DFT results

| formula | space group | theory | density of states within about 0.2 eV of the Fermi level [states/eV per atom] | Drude plasma energy (mean over directions) [eV] | resistivity times mean free path, ρλ (mean over directions) [10⁻¹⁶ Ω m²] |
|---|---|---|---|---|---|
| Ni4ZnZr | F-43m, cubic | DFT (PBEsol) | 0.614 | 2.757 | 17.50 |